First-principles data

formula; case; functional; remark; O 1s XPS binding energy shift (initial-state approximation) referenced to the mean of all O sites in the defect-free film [eV]; initial-state O 1s core-level binding energy shift relative to the same atom in the defect-free structure [eV]
amorphous phase of InGaZnO4 (270 K/ps quench); "O atom (bonded to 2 Ga and 1 Zn; 3.72 Å from the defect) at interstitial H (charge -1; as H on metal; nearest metals Zn at 1.6 Å, Zn at 1.8 Å, In at 2.7 Å, Zn at 3.2 Å and Zn at 3.6 Å)"; r2SCAN meta-GGA; "not checked against measurements; a learned potential made the glass; the structure isn't a minimum in HSE06; usually not the lowest form at this charge; without the cell's charged background, about 0.2 eV higher per unit of positive charge; with the core hole its sign may differ"; -0.06; 0.01